## hexagonal La2O3 [P-3m1, #164], vacancy-Sr pair (V_O–Sr_La), charge 0, spin 1/2, on the O site with 6 La at a mean 2.73 Å, about Cs symmetry, nucleus: La with 6 O at 2.30 to 2.71 Å, 4.12 Å from the atom with the most spin, mean of 2 alike
PBEsol on HSE06 geometries results
remark: the isotropic part lacks core polarization
isotropic ¹³⁹La hyperfine coupling a: 142 MHz
axial ¹³⁹La hyperfine coupling b (A∥ = a + 2b): 20.2 MHz